Simulation summary

1. tungsten (110) (clean starting surface, added oxygen coverage 7.1 nm⁻²), recoil ejection of W from the surface, W given 14.09 eV along the outward surface normal, 10 W-W and 2 W-O bonds to the rest of the surface, Δz = 1.15 Å below the highest atom, 0.85 nm² cell, 0 K, single run: r2SCAN molecular dynamics magnetic moment within the W's atomic spheres (at 14.88 fs) 0.00 μB, magnetic moment within the W's atomic spheres (at 28.01 fs) 0.67 μB, magnetic moment within the W's atomic spheres (at 45.08 fs) 2.12 μB, magnetic moment within the W's atomic spheres (at 63.06 fs) 2.37 μB, magnetic moment within the W's atomic spheres (at 81.06 fs) 2.66 μB, magnetic moment within the W's atomic spheres (at 105.05 fs) 3.65 μB